First-principles data

When Cs2CaCd2S4 (C2/m) (+2.4% uniaxial strain along [100], other dimensions held) is calculated with r2SCAN+SOC, the computed band gap E<sub>g</sub> is 2.43 eV.
We ran LDA (VWN) on ZrZnAl<sub>2</sub> (No. 123) (fixed ZrAuAl<sub>2</sub> cell) (remark: doubtful) and found that its mean Fermi velocity ⟨v<sub>F</sub>⟩ is 7.790 10⁵ m/s.
When RbScO<sub>2</sub> (No. 194) (pressurized to 6 GPa) is calculated with PBEsol, the wavenumber of the lowest-lying optical phonon at the Brillouin zone centre (negative if imaginary) is 78.62 cm⁻¹.
We ran PET-OMAD-S (machine-learned potential) on RbLiCdSeS (No. 20) and found that its E<sub>form</sub> is -1.05 eV per atom.
Measurements on Ge2N2O (phase not stated) find a refractive index of 1.8 (film, GeO2 layer nitrided by long ammonia anneal). When Ge<sub>2</sub>N<sub>2</sub>O (No. 36) ((001) in-plane biaxial strain of +1.6%, no out-of-plane cell relaxation) is calculated with r²SCAN, the wavenumber of the lowest-lying optical phonon at the Brillouin zone centre (negative if imaginary) is 144.6 cm⁻¹, the ε<sub>∞</sub> (isotropic average) is 3.832 and the directionally averaged long-wavelength refractive index is 1.958.
We ran rev-vdW-DF2 on LaLu3Se4F4 (Imm2) (remark: doubtful: it includes the strain energy of another functional's geometry) and found that its LuSeF–LaSeF mixing energy (Cmcm endmembers as reference) is 33.45 meV per atom.
When V<sub>2</sub>Sn (No. 139) is calculated with LDA (remark: without LO-TO splitting), the top zone-centre optical mode is 293 cm⁻¹.
We ran PBEsol on Fe8Co2SnGe (I4/mmm) and found that its cell volume per atom is 11.7 Å^3/atom.